DFT results

Formula, Method, Remark, Energy of the activated complex relative to the reactant in the gas phase [eV]
surface decomposition of MoOCl₃* to MoCl₃* + O* on the Si termination of Mo₅Si₃(110), rev-vdW-DF2, "this method missed its lab check; the barrier may be far too high, as the path may not begin at the reactant's lowest pose", -2.73